Computed values

At the DFT (LDA) level, Zr3Se2Te4 (No. 164) shows an electronic density of states near the Fermi level (within about 0.4 eV) of 0.328 states/eV per atom.
At the AM05 level, Al4Ca (No. 139) shows an electronic density of states near the Fermi level (within about 0.4 eV) of 0.350 states/eV per atom.
At the DFT-r2SCAN level, Ni4Fe (No. 87) shows an electronic density of states near the Fermi level (within about 0.4 eV) of 0.949 states/eV per atom, a spin polarization near E_F of -67.63 %, an isotropic shear modulus μ (Hill approximation) of 95.77 GPa, a Hill-averaged Young's modulus of 249.4 GPa, a highest spin moment of any atom of 3.115 μB and a ν_H of 0.302.
According to DFT-HSE06, the neutral point defect V_Sc (4-fold site) in BiSc4S2 (No. 11) (28 atoms per supercell) has an electronic density of states near the Fermi level (within about 0.4 eV) of 0.414 states/eV per atom.
At the GAM level, Mg2YCu9 (C2/m) shows an electronic density of states near the Fermi level (within about 0.4 eV) of 0.425 states/eV per atom.
At the rev-vdW-DF2 level, Se substituting for Te (site 1 of 2) in Y8GaTe4S3 (R-3m) (1 in 8) shows an electronic density of states near the Fermi level (within about 0.4 eV) of 0.399 states/eV per atom.
At the DFT-r2SCAN level, GaZn5Mn2 (No. 55) shows an electronic density of states near the Fermi level (within about 0.4 eV) of 0.382 states/eV per atom, a spin polarization near E_F of -34.27 % and a highest spin moment of any atom of 3.523 μB.
At the PBEsol+SOC level, MoFeIr6 (P4/mmm) (remark: not the ground state) shows an electronic density of states near the Fermi level (within about 0.4 eV) of 0.900 states/eV per atom, a highest spin moment of any atom of 2.806 μB and a maximum magnitude of the site-projected orbital moment of 0.093 μB.
According to BEEF-vdW, the neutral point defect V_Se (next to 2 Sn and 1 Ti) in PtSn2TiSe8 (No. 10) (24 atoms per supercell) has an electronic density of states near the Fermi level (within about 0.4 eV) of 0.224 states/eV per atom.
According to r²SCAN+SOC, the neutral point defect Pd_Cu in Cu4Pd8La (No. 12) (26 atoms per supercell) has an electronic density of states near the Fermi level (within about 0.4 eV) of 0.773 states/eV per atom.
At the DFT-PBEsol level, Mg8Pt2Bi3 (Cmmm) shows an electronic density of states near the Fermi level (within about 0.4 eV) of 0.328 states/eV per atom.
At the DFT-r2SCAN level, CuRu2Nb (No. 123) shows an electronic density of states near the Fermi level (within about 0.4 eV) of 0.865 states/eV per atom.
At the r²SCAN-L level, the point defect Se_As in ordered ScP0.5As0.5 (No. 123) (substituted fraction x = 1/8) shows an electronic density of states near the Fermi level (within about 0.4 eV) of 0.148 states/eV per atom.
According to DFT-HSE06, AlIr5 (No. 65) has an electronic density of states near the Fermi level (within about 0.4 eV) of 0.604 states/eV per atom.
According to DFT-PBEsol, selenium (No. 221) has an electronic density of states near the Fermi level (within about 0.4 eV) of 0.501 states/eV per atom.
At the SOGGA level, the point defect Co_Ni in InNi4Zr (No. 216) (substituted fraction x = 1/16) shows an electronic density of states near the Fermi level (within about 0.4 eV) of 0.853 states/eV per atom.
According to DFT (LDA), the point defect Nb_Ta (site 1 of 2) in Ir3Ta (No. 166) (substituted fraction x = 1/12) has an electronic density of states near the Fermi level (within about 0.4 eV) of 0.424 states/eV per atom.
At the DFT (LDA) level, the point defect In_Ag in Ag4Y3Mg (No. 123) (substituted fraction x = 1/16) shows an electronic density of states near the Fermi level (within about 0.4 eV) of 0.738 states/eV per atom.
According to DFT-HSE06, a neutral Pt-on-Ni antisite (site 2 of 2) in PtNi6Ge (P-6m2) (24-atom cell) (remark: doubtful: the cells may be in different spin or electronic states, so their differences needn't come from the stated change) has an electronic density of states near the Fermi level (within about 0.4 eV) of 0.332 states/eV per atom, a spin polarization near E_F of -23.66 %, a total spin magnetic moment of the cell of 13.39 μB and a highest spin moment of any atom of 0.868 μB.
At the DFT-HSE06 level, the point defect B_N in Sc4NS (No. 12) (substituted fraction x = 1/6) shows an electronic density of states near the Fermi level (within about 0.4 eV) of 0.448 states/eV per atom.
At the HISS level, the neutral point defect O_i in ordered LaTe0.5Se0.25S0.25 (No. 10) (32 atoms per supercell) shows an electronic density of states near the Fermi level (within about 0.4 eV) of 0.372 states/eV per atom.
At the DFT-r2SCAN level, the point defect Co_Al in B2 nickel monoaluminide (No. 221) (substituted fraction x = 1/16) shows an electronic density of states near the Fermi level (within about 0.4 eV) of 0.462 states/eV per atom, a spin polarization near E_F of -7.33 %, a total spin magnetic moment of the cell of 2.666 μB and a highest spin moment of any atom of 2.062 μB.
According to DFT-PBEsol, TiMo3S8 (Pmm2) has an electronic density of states near the Fermi level (within about 0.4 eV) of 0.316 states/eV per atom.
At the HISS level, ZnNi8Co2 (No. 12) (remark: doubtful: the cells may be in different spin or electronic states, so their differences needn't come from the stated change) shows an electronic density of states near the Fermi level (within about 0.4 eV) of 0.295 states/eV per atom, a spin polarization near E_F of -30.71 % and a highest spin moment of any atom of 2.213 μB.
At the rVV10 level, the neutral point defect Se_S (site 2 of 5) in Mo3TiS5Se3 (No. 8) (24 atoms per supercell) shows an electronic density of states near the Fermi level (within about 0.4 eV) of 0.332 states/eV per atom.
At the MVS level, the point defect I_Te in 1T-palladium ditelluride (16.7% I substitution) shows an electronic density of states near the Fermi level (within about 0.4 eV) of 0.516 states/eV per atom.
According to DFT-HSE06, Zn substituting for Al (site 3 of 4) in Ru5Rh2Al7 (P2/m) (1 in 14) has an electronic density of states near the Fermi level (within about 0.4 eV) of 0.437 states/eV per atom.
According to DFT-HSE06, the neutral point defect Ru_i in RuLa2Si (No. 160) (28 atoms per supercell) (remark: doubtful: the average over energy may be far from the value at the Fermi level itself, and can even change the other way) has an electronic density of states near the Fermi level (within about 0.4 eV) of 0.746 states/eV per atom.
According to SG4, β-ditantalum nitride has an electronic density of states near the Fermi level (within about 0.4 eV) of 0.373 states/eV per atom.
According to HISS, the point defect Li_Mg in Ga3Pd2RhMg3 (No. 189) (substituted fraction x = 1/9) has an electronic density of states near the Fermi level (within about 0.4 eV) of 0.316 states/eV per atom.
At the vdW-DF-C09 level, Au6LaSi2 (No. 123) shows an electronic density of states near the Fermi level (within about 0.4 eV) of 0.351 states/eV per atom.
According to DFT-HSE06, Mg2B (No. 164) has an electronic density of states near the Fermi level (within about 0.4 eV) of 0.249 states/eV per atom.